We ran HSE on Mg3ZnSi4N8 (P1) (remark: doubtful: it includes the strain energy of another functional's geometry) and found that its energy of mixing from MgSiN2 and ZnSiN2 in the Pna21 structure is -1.774 meV/atom. When MgZnSi2N4 (Pc) is calculated with GGA-PBEsol, the energy of mixing from MgSiN2 and ZnSiN2 in the Pna21 structure is -3.156 meV/atom.